Calculated properties

Crystal & Space group & Method & Result \\
\hline
LaIrIn$_{3}$ & I4mm, No. 107 & DFT-PBEsol & density 9.397 g/cm³; mean distance to the nearest neighbour 2.796 Å; lattice constant a 4.328 Å; lattice constant c 12.74 Å; mean distance from the In site to its first shell of neighbours 2.882 Å \\
ordered Mg$_{0.25}$Zn$_{0.75}$GeAs$_{2}$ & P1, No. 1 & DFT-HSE06 & density 4.947 g/cm³; mean distance to the nearest neighbour 2.446 Å; lattice constant a 6.628 Å; lattice constant b 6.940 Å; lattice constant c 8.104 Å; mean distance from Zn to its 4 nearest neighbours 2.485 Å \\
AlB$_{3}$Sb$_{3}$As & Cm, No. 8 & DFT-r2SCAN & density 5.335 g/cm³; mean distance to the nearest neighbour 2.242 Å; lattice constant a 12.62 Å; lattice constant b 3.763 Å; lattice constant c 6.645 Å; β of the conventional cell 99.78 ° \\
TiTa2Nb3 & P4/mmm & DFT-r2SCAN & density 10.67 g/cm³; mean distance to the nearest neighbour 2.842 Å; lattice constant a 3.300 Å; lattice constant c 9.838 Å; mean distance from the Nb site to its 8 nearest neighbours 2.852 Å \\
MoCrN & P4/nmm, No. 129 & DFT-r2SCAN & density 8.486 g/cm³; mean distance to the nearest neighbour 2.030 Å; lattice constant a 2.953 Å; lattice constant c 7.267 Å; mean distance from the Mo site to its 5 nearest neighbours 2.146 Å \\
Zr$_{2}$PdAu$_{3}$Al$_{2}$ & P3m1, No. 156 & DFT-r2SCAN & density 10.70 g/cm³; mean distance to the nearest neighbour 2.691 Å; lattice constant a 4.405 Å; lattice constant c 8.621 Å; mean distance from the Au site to its 11 nearest neighbours 2.852 Å \\
Ca$_{3}$SbBr$_{2}$Cl & P4/mmm, No. 123 & DFT-r2SCAN & density 3.274 g/cm³; mean distance to the nearest neighbour 3.010 Å; lattice constant a 6.021 Å; lattice constant c 6.118 Å; mean distance from Br to its 4 nearest neighbours 3.035 Å; mean distance from Cl to its 4 nearest neighbours 3.010 Å \\
CsRb$_{2}$InCl$_{6}$ & R3, No. 146 & DFT-HSE06 & density 2.828 g/cm³; mean distance to the nearest neighbour 2.773 Å; lattice constant a 7.967 Å; lattice constant c 20.23 Å; mean distance from the Rb site to its 6 nearest neighbours 3.379 Å \\
ordered BaO$_{4}$I$_{1.5}$Br$_{0.5}$ & C2, No. 5 & DFT-r2SCAN & density 4.880 g/cm³; mean distance to the nearest neighbour 1.967 Å; lattice constant a 6.519 Å; lattice constant b 14.44 Å; lattice constant c 6.244 Å; β of the conventional cell 90.81 ° \\
Zr$_{4}$InB$_{2}$S & P$\bar{6}$m2, No. 187 & DFT-r2SCAN & density 6.092 g/cm³; mean distance to the nearest neighbour 2.536 Å; lattice constant a 3.493 Å; lattice constant c 13.76 Å; mean distance from the B site to its 6 nearest neighbours 2.399 Å \\
ordered Na$_{0.5}$Li$_{1.5}$SnO$_{3}$ & P1, No. 1 & DFT-r2SCAN & density 4.182 g/cm³; mean distance to the nearest neighbour 1.971 Å; lattice constant a 5.751 Å; lattice constant b 5.852 Å; lattice constant c 5.952 Å; mean distance from Na to its 5 nearest neighbours 2.316 Å \\
ordered In$_{0.2}$Al$_{0.8}$P$_{0.2}$Sb$_{0.8}$ & R3m, No. 160 & DFT-r2SCAN & density 4.297 g/cm³; mean distance to the nearest neighbour 2.600 Å; lattice constant a 4.320 Å; lattice constant c 53.12 Å; mean distance from the In site to its 4 nearest neighbours 2.762 Å \\
HfTaNbC$_{3}$ & P$\bar{3}$m1, No. 164 & DFT-r2SCAN & density 11.68 g/cm³; mean distance to the nearest neighbour 2.250 Å; lattice constant a 3.195 Å; lattice constant c 15.71 Å; mean distance from the Hf site to its 6 nearest neighbours 2.294 Å \\
K$_{2}$CdBrCl$_{3}$ & Cm, No. 8 & DFT-HSE06 & density 2.979 g/cm³; mean distance to the nearest neighbour 2.811 Å; lattice constant a 14.23 Å; lattice constant b 4.123 Å; lattice constant c 8.286 Å; β of the conventional cell 120.2 ° \\
Hg$_{3}$Mg$_{2}$Zn$_{2}$Se$_{7}$ & P1, No. 1 & DFT-HSE06 & density 5.944 g/cm³; mean distance to the nearest neighbour 2.536 Å; lattice constant a 7.287 Å; lattice constant b 7.321 Å; lattice constant c 7.332 Å; mean distance from Zn to its 4 nearest neighbours 2.483 Å \\
Nb$_{2}$NiAl$_{8}$ & P4/mmm, No. 123 & DFT-r2SCAN & density 4.495 g/cm³; mean distance to the nearest neighbour 2.608 Å; lattice constant a 4.017 Å; lattice constant c 10.54 Å; mean distance from the Nb site to its 12 nearest neighbours 2.824 Å \\